compound, space group, functional, lowest mode Grüneisen parameter among Γ-point phonons above 50 cm⁻¹, Grüneisen parameter γ of the highest Γ-point mode, pressure derivative of the highest zone-centre vibrational frequency [cm⁻¹ per GPa], maximum zone-center phonon frequency without the nonanalytic correction [cm-1], Raman pressure coefficient ∂ω/∂p (highest-frequency Raman line) [cm⁻¹ per GPa], bulk modulus from hydrostatic compression [GPa]
fluorite-type cobalt disilicide, "Fm-3m, #225", r2SCAN, 1.94, 1.94, 3.43, 347, 3.60, 197
Y2Ni4ZnSi3, P-4m2, r2SCAN, 1.51, 2.06, 5.31, 366, 5.31, 142